DFT results

* FePtNi2 (Pmma), +1.2% uniaxial strain along [100]: GGA-PBEsol density of electronic states g(E) within roughly 0.2 eV on either side of the Fermi level 0.800 states/eV per atom, spin polarization around the Fermi energy -56.28 %, max. atomic spin moment ms 2.976 Bohr magnetons, strain energy 1.377 meV/atom, applied uniaxial stress (σ > 0 for tension) 3.235 GPa
* HfWTe8 (P422), -2.25% biaxial strain in the (001) plane: GGA-PBE density of electronic states g(E) within roughly 0.2 eV on either side of the Fermi level 0.288 states/eV per atom, strain energy 9.334 meV/atom, average in-plane normal stress (+ tensile, − compressive) -2.323 GPa
* orthorhombic Ti-Mo compound TiMo (Cmmm, #65), [100], [010] shear strain component = +2.25%: DFT-LDA density of electronic states g(E) within roughly 0.2 eV on either side of the Fermi level 1.065 states/eV per atom, mean Fermi velocity ⟨vF⟩ 4.934 10⁵ m/s, strain energy 1.213 meV/atom, τ 1.106 GPa
* hexagonal Cd₂SeTe (P6̄m2, #187): revPBE density of electronic states g(E) within roughly 0.2 eV on either side of the Fermi level 0.144 states/eV per atom
* tetragonal Al-Rh compound Al₂Rh (P4/mmm, #123), [100], [001] shear strain component = +4.5%: RPBE density of electronic states g(E) within roughly 0.2 eV on either side of the Fermi level 0.430 states/eV per atom, mean Fermi velocity ⟨vF⟩ 7.023 10⁵ m/s, strain energy 5.674 meV/atom, τ 2.406 GPa
* L12-ordered CuPt₃, [110], [001] shear strain component = +3.6%: GGA-PBEsol density of electronic states g(E) within roughly 0.2 eV on either side of the Fermi level 0.811 states/eV per atom, mean Fermi velocity ⟨vF⟩ 4.015 10⁵ m/s, strain energy 7.204 meV/atom, τ 4.449 GPa
* orthorhombic La₂AuGe₃Si₃ (Amm2, #38), P = 1 GPa: vdW-DF-C09 density of electronic states g(E) within roughly 0.2 eV on either side of the Fermi level 0.263 states/eV per atom
* rhombohedral Pb-Sn-Bi compound PbSnBi₂ (R3m, #160), P = 2 GPa: DFT-LDA density of electronic states g(E) within roughly 0.2 eV on either side of the Fermi level 0.510 states/eV per atom, mean Fermi velocity ⟨vF⟩ 10.21 10⁵ m/s
* rhombohedral Ta₃WC₄ (tantalum tungsten carbide) (R3̄m, #166), [0001] axis strained uniaxially by +2%: rev-vdW-DF2 density of electronic states g(E) within roughly 0.2 eV on either side of the Fermi level 0.345 states/eV per atom
* cubic Pt-Ti compound PtTi (Pm3̄m, #221), cell parameters taken from CoTi: rSCAN density of electronic states g(E) within roughly 0.2 eV on either side of the Fermi level 1.180 states/eV per atom, mean Fermi velocity ⟨vF⟩ 4.795 10⁵ m/s
* cubic La-Zn compound LaZn (Pm3̄m, #221): DFT-LDA density of electronic states g(E) within roughly 0.2 eV on either side of the Fermi level 0.960 states/eV per atom, mean Fermi velocity ⟨vF⟩ 4.561 10⁵ m/s, shear modulus (VRH average) 27.34 GPa, Young's modulus (Voigt–Reuss–Hill average) 70.63 GPa, C11 79.53 GPa, C12 44.91 GPa
* trigonal Sn₃SSe₅ (P3m1, #156), cell parameters taken from Pt₃SSe₅: rVV10 density of electronic states g(E) within roughly 0.2 eV on either side of the Fermi level 0.277 states/eV per atom
* rhombohedral GeSi₂C₂ (R3m, #160): LAK density of electronic states g(E) within roughly 0.2 eV on either side of the Fermi level 0.119 states/eV per atom
* tetragonal Mg-Li-Bi compound MgLiBi (P4/nmm, #129): PBE+D4 density of electronic states g(E) within roughly 0.2 eV on either side of the Fermi level 0.236 states/eV per atom
* orthorhombic Cd-Ag-Cu compound CdAgCu (Imma, #74), +1% isotropic strain within the (010) plane: GGA-PBEsol density of electronic states g(E) within roughly 0.2 eV on either side of the Fermi level 0.350 states/eV per atom, strain energy 1.071 meV/atom, average in-plane normal stress (+ tensile, − compressive) 1.038 GPa
* D019 Ti₃Sn, P = 12 GPa: WC density of electronic states g(E) within roughly 0.2 eV on either side of the Fermi level 0.954 states/eV per atom
* CaMnSn (P4/nmm): WC+SOC (remark: not the ground state) density of electronic states g(E) within roughly 0.2 eV on either side of the Fermi level 0.803 states/eV per atom, max. atomic spin moment ms 3.434 Bohr magnetons
* tetragonal Ga₅AsSb₄ (P4/mmm, #123): PBE+D3 (remark: doubtful) density of electronic states g(E) within roughly 0.2 eV on either side of the Fermi level 0.443 states/eV per atom
* orthorhombic Ta₂ReMoP₄ (tantalum rhenium molybdenum phosphide) (Pmm2, #25): GGA-PBEsol density of electronic states g(E) within roughly 0.2 eV on either side of the Fermi level 0.492 states/eV per atom
* Ti2CS2 (I4/mmm), on the lattice of Hf2CS2: GGA-PBEsol (remark: doubtful) density of electronic states g(E) within roughly 0.2 eV on either side of the Fermi level 0.360 states/eV per atom
* trigonal GeSbCl (P3m1, #156): GGA-PBE density of electronic states g(E) within roughly 0.2 eV on either side of the Fermi level 0.305 states/eV per atom, mean Fermi velocity ⟨vF⟩ 4.219 10⁵ m/s
* cubic AuPd₂Ge (gold palladium germanide) (Fm3̄m, #225): r²SCAN density of electronic states g(E) within roughly 0.2 eV on either side of the Fermi level 0.529 states/eV per atom, mean Fermi velocity ⟨vF⟩ 6.978 10⁵ m/s
* Sn4Ge3 (C2/m): LAK density of electronic states g(E) within roughly 0.2 eV on either side of the Fermi level 0.419 states/eV per atom
* TiSi2C2Sn (Imm2): GGA-PBE density of electronic states g(E) within roughly 0.2 eV on either side of the Fermi level 0.458 states/eV per atom, spin polarization around the Fermi energy -9.33 %, max. atomic spin moment ms 1.087 Bohr magnetons